Calculated properties

With HSE06, we obtain for antisite Ti on the Ca sublattice in triclinic Ca4TiN4 (P-1) (2i Wyckoff site with reduced coordinates (0.26, 0.77, 0.52)) (remark: further charges may be stable) a (2+/+) defect level above the top of the valence band of 2.09 eV and a (2+/+) defect level below the bottom of the conduction band of 0.39 eV. With r2SCAN+rVV10 with HSE06 band edges, we obtain for an Al-on-Ti substitution in monoclinic RbTi2Br9 (P2/c) (remark: further charges may be stable) a (0/-) defect level above the top of the valence band of 1.23 eV and a (0/-) defect level below the bottom of the conduction band of 1.46 eV. With HSE06, we obtain for a Cl-on-O substitution in monoclinic BaBi2O4 (C2/m) (4i Wyckoff site with reduced coordinates (0.34, 0, 0.58)) (remark: further charges may be stable) a (+/0) defect level above the top of the valence band of 3.69 eV and a (+/0) defect level below the bottom of the conduction band of 0.03 eV. Calculations on the Si vacancy in burpalite (Na2CaZrSi2O7F2) (reduced coordinates (0.35, 0.62, 0.83), position 4e) with r2SCAN with HSE06 band edges (remark: further charges may be stable) yield a (3+/2+) defect level above the top of the valence band of 0.69 eV, a (3+/2+) defect level below the bottom of the conduction band of 6.04 eV, a (2+/+) defect level above the top of the valence band of 1.14 eV, a (2+/+) defect level below the bottom of the conduction band of 5.59 eV, a (+/0) defect level above the top of the valence band of 2.17 eV and a (+/0) defect level below the bottom of the conduction band of 4.56 eV. Calculations on the vanadium self-interstitial in tetragonal Ta9VO25 (I-4) with r2SCAN with HSE06 band edges (remark: further charges may be stable) yield a (5+/4+) defect level above the top of the valence band of 0.67 eV, a (5+/4+) defect level below the bottom of the conduction band of 3.38 eV, a (4+/3+) defect level above the top of the valence band of 1.91 eV, a (4+/3+) defect level below the bottom of the conduction band of 2.14 eV, a (3+/2+) defect level above the top of the valence band of 3.37 eV and a (3+/2+) defect level below the bottom of the conduction band of 0.68 eV. With r2SCAN+rVV10 with HSE06 band edges, we obtain for As vacancy in Rb2AgAs3Se6 (P21/c) (site 4e at 0.39 0.16 0.51) (remark: further charges may be stable) a (+/-) defect level above the top of the valence band of 0.86 eV, a (+/-) defect level below the bottom of the conduction band of 1.28 eV, a (-/3-) defect level above the top of the valence band of 1.41 eV and a (-/3-) defect level below the bottom of the conduction band of 0.73 eV. Calculations on a F-on-O substitution in orthorhombic strontium orthogermanate (Fddd) with r2SCAN with HSE06 band edges yield a (+/-) defect level above the top of the valence band of 3.74 eV and a (+/-) defect level below the bottom of the conduction band of 1.49 eV. Calculations on a N-on-O substitution in cubic Ca6HfO8 (Fm-3m) (reduced coordinates (0.22, 0, 0), position 24e) with r2SCAN with HSE06 band edges yield a (0/-) defect level above the top of the valence band of 2.40 eV and a (0/-) defect level below the bottom of the conduction band of 3.45 eV. With DD-RSH-CAM, we obtain for antisite Al on the Y sublattice in monoclinic YAl3N4 (Cm) a (2+/+) defect level above the top of the valence band of 0.46 eV, a (2+/+) defect level below the bottom of the conduction band of 3.83 eV, a (+/0) defect level above the top of the valence band of 0.80 eV and a (+/0) defect level below the bottom of the conduction band of 3.50 eV. Calculations on a Co-on-Ca substitution in rhombohedral SrCaNF (R3m) with DD-RSH-CAM yield a (2+/+) defect level above the top of the valence band of 0.21 eV, a (2+/+) defect level below the bottom of the conduction band of 3.50 eV, a (+/0) defect level above the top of the valence band of 1.63 eV, a (+/0) defect level below the bottom of the conduction band of 2.09 eV, a (0/-) defect level above the top of the valence band of 3.47 eV and a (0/-) defect level below the bottom of the conduction band of 0.25 eV. With r2SCAN with HSE06 band edges, we obtain for a Li-on-Zn substitution in monoclinic MgZn2Se3 (Cc) (4a (0.0, 0.25, 0.5)) (remark: further charges may be stable) a (0/-) defect level above the top of the valence band of 0.43 eV and a (0/-) defect level below the bottom of the conduction band of 2.35 eV. Calculations on the Bi vacancy in orthorhombic strontium bismuth tantalate (Aea2) with HSE06 (remark: By its imaginary polar vibration the perfect crystal would distort at 0 K, and these numbers are for the undistorted form) yield a (2+/+) defect level above the top of the valence band of 1.02 eV, a (2+/+) defect level below the bottom of the conduction band of 2.68 eV, a (+/3-) defect level above the top of the valence band of 1.73 eV and a (+/3-) defect level below the bottom of the conduction band of 1.97 eV. With HSE06, we obtain for an Al-on-Si substitution in zinc-blende silicon carbide (remark: Al_Si(0) may not be converged) a (0/-) defect level above the top of the valence band of 0.24 eV and a (0/-) defect level below the bottom of the conduction band of 1.99 eV. As measured, SiC (3C, F-43m) has a defect level above the valence band of 200 meV, or 0.2 eV (for Al, acceptor, approximate value, Hall effect). As measured, SiC (cubic, zincblende, F-43m) has a defect level above the valence band of 275 meV (for Al, acceptor, activation energy). With r2SCAN with HSE06 band edges, we obtain for a Si-on-vanadium substitution in columbite-type zinc metavanadate (remark: further charges may be stable) a (0/-) defect level above the top of the valence band of 1.32 eV and a (0/-) defect level below the bottom of the conduction band of 2.19 eV. Calculations on an Al-on-Si substitution paired with an interstitial Cu atom in α-quartz silica with PBE0 yield a (+/0) defect level above the top of the valence band of 3.02 eV. With r2SCAN with HSE06 band edges, we obtain for an interstitial H atom in tetragonal CuHg2AlS4 (I-4) a (+/0) defect level above the top of the valence band of 1.33 eV and a (+/0) defect level below the bottom of the conduction band of 0.01 eV.